Computed values

Q: What does DFT-r2SCAN give for TiCr3B4 (Cm)?
A: The largest local moment is 1.15 Bohr magnetons, the μ_0M is 0.00 T, the unsigned degree of spin polarisation at E_F is 0.0 % and the lowest energy among non-FM spin configurations, referenced to FM is -8.2 meV per magnetic atom.

Task: estimate the DFT-HSE06 result for rhombohedral KLa3P2Te2 (#166).
Answer: calculated smallest direct band-gap energy E_g,dir 1.25 eV

Task: estimate the DFT-r2SCAN result for orthorhombic GeSiZr (#63).
Answer: ΔE_f -0.6 eV atom⁻¹

Q: What does DFT-r2SCAN give for a tetragonal AsBeNb4(110) slab (#124)?
A: The specific surface energy is 2.4 J/m².

Task: estimate the DFT-r2SCAN result for fluoborite (BF3Mg3O3).
Answer: magnetic moment 0.0 μB/atom

Q: What does DFT-PBE give for Th3Ga2 (P4/mbm)?
A: The ΔE_f is -0.4 eV atom⁻¹.

Q: What does r2SCAN+rVV10 give for orthorhombic GeRhTe (#61)?
A: The calculated smallest direct band-gap energy E_g,dir is 0.47 eV and the calculated band gap with SOC is 0.35 eV.

Task: estimate the DFT-r2SCAN result for the (0001) surface of Cs2Pd3Hg4Bi (R-3m).
Answer: specific surface energy 0.1 J/m²